Computed values

W adatom on a freestanding 2H-WTe2 monolayer
functional: r2SCAN+rVV10
remark: the same atoms are lower as another defect; not checked against measurements
defect formation energy in the neutral charge state, with the W chemical potential set by bcc W: 6.98 eV

gaseous Nb(NtBu)Cl, name: (tert-butylimido)chloroniobium
functional: ωB97M-V without VV10//ωB97X-D3(BJ)
remark: not checked against measurements
orientationally averaged static electronic polarizability: 20.2 Å^3

InP (indium phosphide), Be replacing In (Be_In), q = -1, n_def = 1 × 10²⁰ cm⁻³, no scattering by free carriers
functional: r2SCAN + T-matrix and Boltzmann transport
remark: this method missed its lab check on dopants that give free carriers
mean inverse phonon lifetime at 0.5 THz from the defect mass difference alone: 0.041 ns⁻¹
mean inverse phonon lifetime at 1 THz from the defect mass difference alone: 0.71 ns⁻¹
mean inverse phonon lifetime at 1.5 THz from the defect mass difference alone: 4.3 ns⁻¹
mean inverse phonon lifetime at 2 THz from the defect mass difference alone: 18 ns⁻¹
mean inverse phonon lifetime at 3 THz from the defect mass difference alone: 95 ns⁻¹

amorphous In-Zn oxide (In:Zn = 2:1), In atom (neighbours O at 2.11, 2.12, 2.16, 2.19, 2.19 and 2.32 Å; nearest metal Zn at 2.97 Å; 3.42 Å from the defect) at interstitial H (charge 0; as H on metal; nearest metals Zn at 1.7 Å, In at 2.1 Å, Zn at 3.0 Å, Zn at 3.3 Å and In at 3.4 Å)
functional: HSE06 on r2SCAN geometries
remark: a learned potential made the glass; the structure isn't a minimum in HSE06; this form is never the stable one in HSE06
Ns↑ − Ns↓ in the atom's PAW sphere: -0.001 electrons
p-electron spin moment of the atom within its PAW sphere: -0.001 electrons
atomic d spin population ρd within the PAW radius: 0.000 electrons

layered hexagonal (held flat) Al0.75Sc0.25N with La on 8.33% of the cation sites, clamped to the wurtzite phase's (0001) plane at +3% biaxial strain, one quasi-random Al32Sc12La4N48 cell
functional: r2SCAN+rVV10
remark: not checked against measurements
energy difference from the wurtzite film, E − E_film(wurtzite): 176.5 meV per formula unit

Si–Si bond cleavage in the SiGeSn cluster model Si(SiH3)(SnH3)(OH)-SiH3 by F⁻ in aqueous solution, 3 extra explicit H2O, [etchant] = 1 M, associative pathway
functional: ωB97M-V/C-PCM//B3LYP-D4
remark: this method missed its lab check
ΔGRC relative to isolated reactants (T = 25 °C): 23.2 kJ/mol
Gibbs energy of activation Δ‡G for TS1 measured from the isolated reactants (formation of the Si-F bond, 25 °C): 30.3 kJ/mol
relative free energy ΔG of the adduct IM1 at 25 °C (separated reactants taken as zero): 5.0 kJ/mol
ΔG(TS2, Si–Si cleavage) vs. separated reactants at 25 °C: 62.6 kJ/mol
Gibbs free energy change at 25 °C from the separated reactants to the second intermediate, with the bond broken and a new group bonded to the central atom: 53.0 kJ/mol
free energy of the third activated complex (H transfer) relative to the sum of the individual reactant free energies at 25 °C: 54.2 kJ/mol

ZnTe (zinc telluride) (F-43m), nitrogen on a tellurium site at a coherent twin boundary (CTB) on (111), ortho-twin, in the -1 charge state
functional: PBEsol on r2SCAN geometries
remark: not checked against measurements
dopant segregation energy at the site closest to the fault plane, taken from the side of the polar fault with the lower dopant energy, negative values meaning segregation is favored: 0.033 eV
minimum segregation energy over sites near the planar fault, for the side of the polar fault on which the defect has the lower energy, negative if bound to the fault: 0.005 eV

the reaction CN* → C* + N* on Co/Si-terminated CoSi(100)
functional: rev-vdW-DF2
remark: this method missed its lab check
barrier height from the adsorbed reactant to the transition state: 2.27 eV

atomic O adsorbed on Al-terminated RuAl(100) precovered with 16.7 O per nm², 1.07 nm² surface supercell
functional: rev-vdW-DF2
remark: this method missed its lab check on clean surfaces; the surface itself rearranges; the layer rearranges into a lower form than its reference; the layer has a lower arrangement that the search missed
formation energy w.r.t. H2O(g) + H2(g): -2.88 eV
shift in adsorption energy vs. the clean surface (positive if weaker): -1.78 eV

ligand redistribution AlH(CH3)2(g) + SiCl4(g) → AlH(CH3)Cl(g) + SiCl3CH3(g)
functional: ωB97M-V//ωB97X-D3(BJ)
remark: not checked against measurements
enthalpy of reaction at 298 K: -99.5 kJ/mol
Gibbs free energy of reaction at 100 °C and 1 bar: -102.9 kJ/mol
Gibbs free energy of reaction at 200 °C and 1 bar: -104.1 kJ/mol
Gibbs free energy of reaction at 300 °C and 1 bar: -105.4 kJ/mol
Gibbs free energy of reaction at 400 °C and 1 bar: -106.7 kJ/mol

amorphous In-Ga-Zn oxide (In:Ga:Zn = 2:1:3), In atom (bonded to 6 O; 3.05 Å from the defect) at interstitial H (charge +1; as a hydroxyl; nearest metals Ga at 2.4 Å, In at 2.6 Å, In at 2.7 Å, In at 2.8 Å and In at 3.1 Å)
functional: r2SCAN
remark: such values missed their lab check, which had only other elements; a learned potential made the glass
quadrupole coupling constant C_Q of ¹¹⁵In: 218 MHz
ηQ: 0.71

one H atom captured in an O vacancy in a-InGaZnO_x (In:Ga:Zn = 1:3:2), charge +1, H coordinated to Ga at 1.60 Å, nearest-neighbour O of H at 2.59 Å
functional: r2SCAN
remark: a learned potential made the glass; this method's wavenumbers just missed their lab check
highest H vibrational frequency in the harmonic approximation: 1778 cm⁻¹
QB(H): -0.47 e

an adlayer of atomic Br on Al-terminated Al3Ti(110), 1.4 nm² cell
functional: rev-vdW-DF2
remark: not checked against measurements; the surface itself rearranges; at best metastable in rev-vdW-DF2; may be far too high, as forms that rebuild the surface were set aside
ΔEf per adsorbate at 9.3 nm^-2 vs. Br2(g), mean: -1.71 eV

third transition state in the aqueous cleavage of the Ge-Si bond of Ge(OH)3-SiH3 (a cluster model of SiGe) by F⁻, 3 further explicit waters, etchant at 1 mol/L, associative path; at this point: H transfer
functional: ωB97M-V/SMD//B3LYP-D4
charge of the central Ge in Knizia's intrinsic atomic orbital scheme: 1.81 e
IAO partial charge of the leaving silicon atom: -0.11 e

WSi2 (tungsten silicide) (I4/mmm), nickel on the tungsten sublattice at the (110) stacking fault, 1/4[1-11] translation across the fault plane
functional: PBEsol on r2SCAN geometries
remark: not checked against measurements
ΔE_seg (site adjacent to the fault plane, nearest position, negative = segregation favored): 0.378 eV
ΔE_seg (most favorable site near the fault, negative = segregation favored): -0.347 eV

ZnInGaO4 (R3m), Na on Zn's site, ordered model, charge -1
functional: r2SCAN
on-site IFC of Na (softest axis): 6.8 eV/Å²
intermediate principal on-site spring constant k_mid of sodium: 6.8 eV/Å²
largest eigenvalue of the on-site force-constant matrix of Na: 8.1 eV/Å²

bare Ru(0001), reaction Ru(dmbd)(CO)3 → Ru(dmbd)(CO)3* (between the inhibitors; Ru(dmbd)(CO)3 = tricarbonyl(2,3-dimethylbutadiene)ruthenium) at a full inhibitor layer of butanal (bound by butanal → C4H7O* + ½ H2; 3.8 per nm²), less one molecule per cell,, 1.57 nm² cell
functional: optB88-vdW//r2SCAN+rVV10
remark: not checked against measurements; the inhibitors move aside, over an unknown barrier
ΔE, separated reactants → adsorbed products: -2.44 eV

RhCl(CO) on Rh(111) with 6.0 preadsorbed CO per nm², 1.01 nm² surface supercell
functional: optB88-vdW//rev-vdW-DF2
remark: the same calculation in rev-vdW-DF2 missed its lab check on clean surfaces
formation energy E_f with respect to solid rhodium and gaseous CH4, H2O, HCl and H2: 0.50 eV
shift in adsorption energy vs. the clean surface (positive if weaker): 0.25 eV

amorphous Al2O3 film surface with an areal OH density of 7.2/nm², MoO2Cl2 adsorbed on a full inhibitor layer of tris(dimethylamino)(methyl)silane (bound by SiMe(NMe2)3 + H* → SiC5H15N2* + C2H7N; 1.8 per nm²), less one molecule per cell,, 1.11 nm² surface unit cell
functional: optB88-vdW//r2SCAN+rVV10
remark: not checked against measurements; one patch of a glass that a learned potential made; the slab has a lower form
molecular adsorption energy (negative if bound): -1.48 eV

Al (Fm-3m), W-O pair (W on Al's site and interstitial O), 108-site supercell, 2.18 Å apart, sharing no host neighbours, O beside 3 Al
functional: r2SCAN
shortest O-Al interatomic distance: 1.81 Å

ZrAs2 (zirconium arsenide) (Pnma), r²SCAN geometry, b < a < c setting
functional: r2SCAN + SOC
⟨vF⟩: 4.84 ×10⁵ m/s

a-In–Ga–Zn–O with cation ratio In:Ga:Zn = 3:1:1, Zn atom (bonded to 5 O at 1.91 to 2.37 Å), melt-quench model no. 3, without defects
functional: r2SCAN with semicore states
remark: such values missed their lab check; a learned potential made the glass
⁶⁷Zn NQCC (C_Q): 45.1 MHz

reaction MoH((CH3)3CN)2Cl* → Mo((CH3)3CN)2Cl* + H* on Mo(110)
functional: rev-vdW-DF2
remark: this method puts whole depositions too far uphill; a ligand is bound by another atom than usual
surface reaction energy ΔE, each adsorbate in its own cell: 0.36 eV

monoclinic HfO2 (P21/c), F on O's site next to interstitial N, charge +1, spin 1/2, on the O site with 3 Hf at a mean 2.08 Å, about C1 symmetry, nucleus: N with 1 O at 1.39 Å and 4 Hf at 2.20 to 2.92 Å, part of the defect and with the most spin
functional: HSE06
remark: this charge is never the stable one
isotropic hyperfine parameter A_iso of ¹⁴N: 25.9 MHz
¹⁴N dipolar HFCC A_dip (A∥ = A_iso + 2A_dip): 38.9 MHz
e²Qq/h (¹⁴N): -6.11 MHz
quadrupolar asymmetry parameter ηQ: 0.69
spin density integrated over the atom's Voronoi cell: 0.727 electrons
Ns↑ − Ns↓ in the atom's PAW sphere: 0.018 electrons